First-principles data

SrMoS4 in I41/a | r2SCAN | electron effective mass: 0.91 electron masses
Al2TeSe4 in I4/m | mBJ | electron effective mass: 0.82 electron masses
Cd3SbCl3 in Pm | PBEsol+D3(BJ) | electron effective mass: 0.16 electron masses
La2CrCoO6 in R-3 | PBEsol+U | electron effective mass: 1.69 electron masses